First-principles data

DFT (r2SCAN) predicts that 3R-CuLaO₂ has a K of 108 GPa, a modulus of elasticity in shear of 27 GPa and a Young's modulus of elasticity of 75 GPa. In experiments on it, the bulk modulus is 154 GPa (delafossite, powder, 298 K, 3rd-order Birch-Murnaghan fit, high-pressure XRD).
HSE (33% exact exchange) defect energies in mass action gives SnO, doped with 10^19.6 cm⁻³ Li, grown at 680 °C with anion share 1 a log10 of the p-type carrier density in 1/cm³ of 19.47, a log₁₀(compensating charge density/cm⁻³) of 15 and a supersaturation expressed as a chemical potential difference of -0.0281 eV.